{"compound": "C16H10HgN4O2", "space_group": "P-1, No. 2", "system": "1 GPa", "method": "r2SCAN+D3(BJ)", "calculated band gap E_g [eV]": 1.91}
{"compound": "MnRu5Al4", "space_group": "P4/mmm, No. 123", "method": "DFT (r2SCAN)", "calculated band gap E_g [eV]": 0.00}